First-principles data

Calculations on the aqueous reaction NH2OH + SiH2(SiH3)2 → SiH2(ONH2)(SiH3) + SiH4 (undissociated molecules at 1 mol/L in pure water, no explicit solvent) with r²SCAN-D4/SMD//B3LYP-D4 (remark: checked against only a few measurements) yield a reaction free energy at 25 °C of -55.9 kJ/mol.
With detailed balance with unit sticking on rev-vdW-DF2, we obtain for TiI3 adsorbed on Al-terminated γ-TiAl(110) (remark: this method missed its lab check on binding energies) a log₁₀ of the desorption rate coefficient in s⁻¹ at 200 °C of -14.1, a log₁₀ of the desorption rate coefficient in s⁻¹ at 300 °C of -8.6 and a log₁₀ of the desorption rate coefficient in s⁻¹ at 400 °C of -4.7.
Calculations on polar Pca2₁ Hf<sub>0.5</sub>Zr<sub>0.5</sub>O<sub>2</sub> containing Ca on 3.12% of cation sites together with compensating O-site vacancies on 1.56% of O sites ((111) film, -3% biaxial strain, Zr<sub>16</sub>Hf<sub>15</sub>CaO<sub>63</sub> SQS cell, homogeneous polarization switching via the tetragonal phase) with PBEsol (remark: not checked against measurements) yield a polarisation switching barrier of 32.9 meV per formula unit, a total energy change on polarization reversal with the dopant configuration frozen of 26.0 meV per formula unit and a half of the polarisation reversal 2P_s along the c-axis of 52.0 μC/cm².
Calculations on the reaction MoOCl4(g) + 5 SiH3Cl(g) → MoSi2(s) + 2 SiCl2(g) + SiO(g) + 5 H2(g) + 5 HCl(g) with ωB97M-V with measured sublimation enthalpies and rev-vdW-DF2's formation energy of the solid (remark: this method missed its lab check) yield a ΔH_298K for the reaction of 1.80 eV.
Calculations on the reaction NbCl<sub>5</sub>(OH<sub>2</sub>)⁺(g) → NbCl<sub>5</sub>⁺(g) + H<sub>2</sub>O(g) with ωB97M-V//ωB97X-D3(BJ) (remark: not checked against measurements) yield an energy of dissociation at 0 K of 1.11 eV.
Calculations on the reaction Al-N + H2O → Al-OH + H-N of one molecule with one Al-N bond in Al<sub>3</sub>O<sub>3</sub>N (amorphous) (for a representative 1.89 Å bond between the Al under attack (bound to 2 O, 2 N) and the leaving-group N (bound to 4 Al, at 95°, 105° and 127° to the bond)) with r²SCAN+rVV10 (remark: a learned potential made the glass; other bonds change too; the molecule falls apart with no barrier; the attacked bond doesn't fully break) yield a zero-point vibrational energy correction to the reaction energy (isolated molecule and bare glass as reactants) of 0.16 eV.
Calculations on the reaction MoO2Br2* + Si* → MoO2Br* + SiBr* on Si-terminated Mo3Si(110) with RPBE//rev-vdW-DF2 (remark: the saddle has no imaginary mode on a rigid slab; the barrier may be too low, as DFT didn't follow the whole path) yield a ΔE‡ from the separately adsorbed reactants of 0.76 eV.
With HSE06, we obtain for H migration by the interstitial mechanism in bixbyite In2O3 (Ia-3) (path: the lowest for long-range travel, charge +1) (remark: not checked against measurements) a migration barrier of 0.82 eV, a migration volume (positive if pressure raises the barrier) of 1.7 Å3, a strain derivative of the migration barrier for biaxial strain in the (001) plane (tensile positive), minimum over orientations of -59 meV/%, a dE_m/dε for in-plane biaxial strain, (001) plane (ε > 0 in tension, max. over orientations) of 29 meV/%, a smallest signed change in migration barrier per unit tensile strain over all orientations, uniaxial stress along [110] of -40 meV/% and a maximum strain derivative of the migration barrier over orientations, uniaxial stress along [110] (tensile strain positive) of 24 meV/%.
With optB88-vdW//rev-vdW-DF2, we obtain for decomposition of surface-bound cyclo[CH(SiH<sub>2</sub>)CHCHCHCH] to surface cyclopentadienyl and surface SiH<sub>2</sub> on CoSi(100) terminated by both Co and Si (remark: the same calculation in rev-vdW-DF2 missed its lab check) an E<sub>a</sub> from the adsorbed reactant of 0.79 eV.
With scalar-relativistic r²SCAN, we obtain for an isolated pair of neutral Be atoms (lowest electronic state found, relative to the separate atoms) (remark: not checked against measurements) a pair potential V(r) at r = 2 Å of -0.330 eV and a pair potential V(r) at r = 2.2 Å of -0.527 eV.
Calculations on SiH2 adsorbed on bare RuAl(110) (coverage 1.00 per nm², intact) with RPBE (remark: at best metastable, as a reacted form is lower in r2SCAN+rVV10) yield a shortest adsorbate–surface Si–Ru distance of 2.42 Å.
Calculations on a Zn atom (bonded to 5 O; 2.80 Å from the defect) at interstitial H (charge +1; as a hydroxyl; nearest metals In at 2.5 Å, In at 2.7 Å, Zn at 2.8 Å, In at 2.9 Å and In at 3.0 Å) in amorphous oxide with a metal composition of In:Ga:Zn = 5:1:3 with LAK on r²SCAN geometries (remark: such values missed their lab check; a learned potential made the glass; the sign means little, as η is near 1) yield a ⁶⁷Zn quadrupole coupling C_Q (eQV_zz/h) of -25.1 MHz.
With optB88-vdW on rev-vdW-DF2 geometries, we obtain for an ordered monolayer of the carboxylic acid C9H18O2 (R-COOH → RCOO* + H*, R = octyl, H* on a surface anion) on bare Cu2O(111) (remark: this kind of calculation missed its lab check; a non-stoichiometric surface may be more stable; at one density or more, not every molecule is bonded to the surface; at one density or more, protons moved, so the layer isn't quite the equation's product; at one density or more, includes a rearrangement of the surface) a grafting density σ with the lower energy per molecule (tested at 3.23 and 4.84) of 3.23 molecules/nm².
With r²SCAN + transition-state theory with r²SCAN vibrations, we obtain for Ni<sub>5</sub>Al<sub>3</sub> (Cmmm, No. 65) (off-stoichiometric with 0.2 at% extra Ni, axes chosen so that a < b) (remark: this method missed its lab check on diffusion in compounds; a lower path may exist) an E<sub>a</sub> of the net-transport (non-tracer) diffusivity of Ni along b at 300 °C of 2.67 eV, a log10 D_Ni (cm²/s) at 100 °C, ∥ b, net transport, not tracer of -36.9, a log10 D_Ni (cm²/s) at 300 °C, ∥ b, net transport, not tracer of -24.3, a log10 D_Ni (cm²/s) at 400 °C, ∥ b, net transport, not tracer of -20.8, a frequency factor D<sub>0</sub> of the nickel net-transport diffusivity (not the tracer value), b-axis direction of 0.1 cm²/s and a ΔV* for Ni diffusion ∥ b (net transport, not tracer) of 0.78 atomic volumes.
With transition-state theory on ωB97M-V//r²SCAN+rVV10, we obtain for the reaction O-H* + MoO2Cl2 → O-MoO2Cl* + HCl at a full inhibitor layer of benzotriazole (bound by benzotriazole + OH* → C6H4N3* + H2O; 2.1 per nm²), less one molecule per cell, on amorphous SiO2 with 4.1 OH per nm² (1.45 nm² cell, gas at 10 Pa) (remark: not checked against measurements; one patch of a glass that a learned potential made; the reference layer relaxed to a lower form; the slab has a lower form; with estimated vibrations) an Arrhenius parameter E<sub>a</sub> for the rate constant from the adsorbed state at 400 °C of 1.30 eV, a log10 k<sub>fwd</sub> (k<sub>fwd</sub> in s⁻¹, adsorbed reactant) at 400 °C of 3.5, a log k<sub>b</sub> (base 10, backward reaction, s⁻¹) at 400 °C of 9.1, an Arrhenius activation energy for product desorption into the gas phase at 400 °C of 0.31 eV, a log10 k<sub>des</sub> (k<sub>des</sub> in s⁻¹) for the gaseous product at 400 °C of 12.9 and a log10 of the reactive sticking coefficient at 400 °C of -7.0.
Calculations on the 10 O atoms (those within 4 Å of the defect) at an O vacancy (charge 0; the missing O was bonded to 3 In; nearest metals In at 1.5 Å, In at 1.9 Å, In at 2.9 Å, In at 3.5 Å and In at 3.7 Å) in amorphous oxide with a metal composition of In:Ga:Zn = 4:1:1 with r²SCAN (remark: not checked against measurements; a learned potential made the glass; the structure isn't a minimum in HSE06) yield a mean initial-state chemical shift in O 1s binding energy with respect to the same sites in the defect-free host of 0.00 eV.
With r²SCAN, we obtain for an unsupported nanowire of diameter 0.6 nm with its axis along [100], made of TaP (I4<sub>1</sub>md, No. 109) (6-atom Ta<sub>3</sub>P<sub>3</sub> repeat unit) an average bond length change upon relaxation from the ideal cut of -0.2 % and a maximum internuclear distance across the wire of 3.7 Å.
Calculations on the first intermediate in the aqueous cleavage of the Si-N bond of Si(NH2)3-NHSiF3 (a cluster model of silicon nitride) by acid hydrolysis with H3O⁺ (3 further explicit waters, etchant at 1 mol/L, associative path; at this point: adduct) with B3LYP-D4/C-PCM yield a Si-N bond distance (bond to the leaving group) of 1.762 Å, a new Si–O bond length of 1.888 Å and a ∠(new bond, bond to LG) of 87 degrees.
Calculations on a surface Ti atom (bonded to 5 N and H, and to C of the adsorbate; 0.1 Å below the adsorbate-free surface's top heavy atom) beside intact adsorbed GaEt3 on bare TiN(100) (coverage 0.86 per nm²) with RPBE ΔSCF on r²SCAN+rVV10 geometries (remark: its lab check passed, but had no case like this; its calibration, in a metal, may not carry over) yield a binding energy of the Ti 2p3/2 photoemission line (zero at the Fermi level, calibrated using one measured line) of 454.81 eV.
Calculations on the reaction Si(CH3)(OC(CF3)(CHC(CF3)(O)))* → hfac* + SiCH3* on Ir(111) (hfac: hexafluoroacetylacetonate) with optB88-vdW//rev-vdW-DF2 (remark: the same calculation in rev-vdW-DF2 missed its lab check) yield an E<sub>a</sub> from the adsorbed reactant of 0.60 eV.
With r²SCAN+rVV10 with HSE06 band edges, we obtain for Ta<sub>i</sub> in 2H-WS<sub>2</sub> (under the most favourable growth conditions for the dopant, Δμ_Ta = -1.08 eV relative to the elemental phase) (remark: a lower state may be missing; not checked against measurements) a formation energy at the VBM for charge state +3 of 3.93 eV, a formation energy at the VBM for charge state +2 of 3.91 eV, a formation energy at the VBM for charge state 0 of 6.21 eV, a formation energy at the VBM for charge state -1 of 7.64 eV and a formation energy (E<sub>F</sub> = E<sub>g</sub>/2) of 5.49 eV.
Calculations on the gas-phase reaction HfI4 + Si(OH)(OSiH3)3 → Hf(OSi(OSiH3)3)I3 + HI (second reactant: a molecular model of a lone silanol; surface modeled: silica) with PBE0-D3(BJ)//ωB97X-D3(BJ) (remark: not checked against measurements) yield an enthalpy change of the reaction at 298 K of -30.8 kJ/mol.
With rev-vdW-DF2//r²SCAN+rVV10, we obtain for the etch step CCl4(g) → CCl3 (on 3 W) + Cl (on 3 W) (CCl4 breaking its C-Cl bond) on bare WC(0001), ending in W (lateral cell area of 0.88 nm²) (remark: not checked against measurements) an adsorption energy of the reactant in the initial state, negative when bound of -1.70 eV and a reaction energy referenced to the separated reactants of -3.65 eV.
With r²SCAN, we obtain for Zn/Mo co-doped rocksalt AlN with 6.25% Zn and 2.08% Mo on the cation sites (fully relaxed, single Al<sub>44</sub>Zn<sub>3</sub>MoN<sub>48</sub> SQS) (remark: the same calculation in r2SCAN+rVV10 missed its lab check) an energy relative to the wurtzite-type (B4) structure of 355.4 meV per formula unit.
With rev-vdW-DF2, we obtain for CH<sub>3</sub>C(CH<sub>3</sub>)NCCH<sub>2</sub>/NiSi(111) with mixed Ni/Si termination a net atoms-in-molecules (AIM) charge of the adsorbate of -1.96 e, a ΔΦ (after minus before adsorption) at one adsorbate per 1.16 nm² of -0.65 eV and a highest-frequency harmonic mode of the adsorbate of 3090 1/cm.
Calculations on WCp2 adsorbed on W(110) with RPBE//rev-vdW-DF2 (remark: the same calculation in rev-vdW-DF2 missed its lab check) yield a formation energy relative to W(s), CH<sub>4</sub>(g) and H<sub>2</sub>(g) of 11.59 eV.
With r²SCAN+rVV10, we obtain for one Pb atom on free-standing monolayer h-BN with a four-atom hole (one N and its three neighbours) (where it lands, in a periodic sheet of 68 atoms) a highest occupied level relative to vacuum on the atom side of -5.77 eV and a bottom empty electronic level, measured from the vacuum level on the side where the atom sits of -4.73 eV.
With detailed balance with unit sticking on r²SCAN+rVV10//rev-vdW-DF2, we obtain for surface-bound Al(N(CH<sub>3</sub>)<sub>2</sub>)3 on Al<sub>3</sub>Sc (111), Al/Sc-terminated (remark: the same calculation in rev-vdW-DF2 missed its lab check on binding energies) a log₁₀ of the desorption rate coefficient in s⁻¹ at 200 °C of -3.4, a log₁₀ of the desorption rate coefficient in s⁻¹ at 300 °C of 0.4 and a log₁₀ of the desorption rate coefficient in s⁻¹ at 400 °C of 3.0.
Calculations on the Al–Ag pair (neutral atoms, isolated) (spin-polarized (unrestricted), lowest state found) with scalar-relativistic ωB97M-V (remark: unlike r2SCAN's) yield a N↑ − N↓ at 1.4 Å separation of 0.00.
Calculations on the third intermediate in the aqueous cleavage of the B-O bond of B(OH)2-OSi(OH)3 (a cluster model of borosilicate glass) by HF with acetic acid (3 further explicit waters, etchant at 1 mol/L, its parts already together, associative path; at this point: adduct) with ωB97M-V/SMD//B3LYP-D4 yield a B-O WBO (bond to leaving group) of 0.53, an IAO atomic charge at the B centre of 0.97 e, an IAO charge on the leaving O of -0.77 e and a Wiberg index of the B–F bond just formed of 0.74.
Calculations on an O atom (neighbours In at 2.03 Å (which has 4 O), In at 2.15 Å (5 O), In at 2.36 Å (6 O); 1.37 Å from the defect) at an O vacancy (charge +2; the missing O was bonded to 3 In; nearest metals In at 2.1 Å, In at 2.3 Å, In at 2.5 Å, In at 2.9 Å and In at 3.4 Å) in amorphous In-Ga-Zn oxide (In:Ga:Zn = 10:1:1) with r²SCAN with half a core hole (remark: such values missed their lab check; a learned potential made the glass) yield a ΔE<sub>onset</sub> (O K-edge XAS, relative to the same atom without the defect) of -0.78 eV and a shift of the intensity-weighted mean energy of the O K-edge absorption vs. the same atom with the defect absent of -0.84 eV.
With DD-r²SCAN, we obtain for Os on Hf's site in monoclinic HfO2 (P21/c) (in its lowest form at each charge) (remark: the supercell may bias an open shell's anisotropy; not checked against measurements) a formation energy shift per percent of tensile biaxial (001) strain, q = -1, at E<sub>F</sub> = E<sub>V</sub> of 12 meV/% and a dE^f/dε under [100] uniaxial tension, charge state -1, E<sub>F</sub> = E<sub>V</sub> of -62 meV/%.